Q: What does r2SCAN on HSE06 geometries give for the Al–C complex (AlB–CB) in h-BN (at the measured lattice, charge 0, spin 1/2, about C1 symmetry, nucleus: B with 3 N at 1.43 to 1.44 Å, 2.47 Å from the atom with the most spin)?
A: The boron-11 quadrupole coupling constant (QCC) is 3.53 MHz and the net spin within the atom's Voronoi cell is 0.034 electrons.